First-principles data

Compound & System & Functional & Remark & Mean inverse phonon lifetime at 2 THz from defect-induced force-constant changes alone [ns⁻¹] & Mean inverse phonon lifetime at 3 THz from defect-induced force-constant changes alone [ns⁻¹] & Mean inverse phonon lifetime at 4 THz from defect-induced force-constant changes alone [ns⁻¹] & Mean inverse phonon lifetime at 6 THz from defect-induced force-constant changes alone [ns⁻¹] & Mean inverse phonon lifetime at 8 THz from defect-induced force-constant changes alone [ns⁻¹] & Mean inverse phonon lifetime at 12 THz from defect-induced force-constant changes alone [ns⁻¹] \\
\hline
3C-SiC & vanadium on the C site, 1E20 defects/cm3 of charge +3, V shifted off its lattice site (interstitial-like, adjacent vacancy), phonon scattering by carriers not included & PBEsol (partly with r2SCAN force constants) + T-matrix and Boltzmann transport & the same calculation in r2SCAN missed its lab check on dopants that give free carriers; the defect's scattering is probably a little low & 0.94 & 8.3 & 100 & 170 & 190 & 240 \\